Simulation summary

Q: What does PBEsol (partly with r2SCAN force constants) + T-matrix and Boltzmann transport give for a Mn atom occupying a Si lattice site (Mn$_{Si}$) in 3C-CSi (space group No. 216) (1 × 10^20 defects per cm^3, each with charge +1 and 2 unpaired electrons, no phonon scattering by free carriers) (remark: the same calculation in r2SCAN missed its lab check on dopants that give free carriers; the defect's scattering is probably a little low; leaves out scattering by the defect's spin or reorientation; may not be converged in the phonon mesh; from a small supercell, whose images affect the defect strongly)?
A: The phonon thermal conductivity at 300 K with defect-induced force-constant changes but no mass difference is 350 W/(m K).